PET-MAD-S 1.6 (machine-learned potential) run on HfTaSn2S8 in C2/m, Bi substituting for Sn, 1 in 4 (remark: doubtful: it includes the strain energy of another functional's geometry) finished: substitution energy = 1.5 eV
DFT (PBEsol) run on Sc2HfP2 in No. 127, Se on the P site (Se(P)), 1 in 16 finished: substitution energy = 0.2 eV
TM run on alpha2-trititanium aluminide, Rh on the Al site (Rh(Al)), 1 in 6 finished: substitution energy = 0.6 eV
r²SCAN+SOC run on SnGe4Se2Te3 in No. 160, Bi on the Se site (Bi(Se)) (site 1 of 2), 1 in 8 (remark: doubtful: it includes the strain energy of another functional's geometry) finished: substitution energy = 1.1 eV
DFT (r2SCAN) run on CaCrMnP2 in No. 119, Sr on the Ca site (Sr(Ca)), 1 in 5 (remark: doubtful: it includes the strain energy of another functional's geometry) finished: substitution energy = 0.3 eV
DFT (r2SCAN) run on NaScPb2O6 in No. 146, Bi on the Pb site (Bi(Pb)) (site 1 of 2), 1 in 6 finished: substitution energy = 0.0 eV
DFT (PBEsol) run on Cr3Si in Pm-3n, Mn substituting for Si, 1 in 8 finished: substitution energy = 2.1 eV
PET-OMat-S (machine-learned potential) run on sodium in No. 229, Cd at a substitutional site (Cd(Na)), 1 in 32 finished: substitution energy = -0.2 eV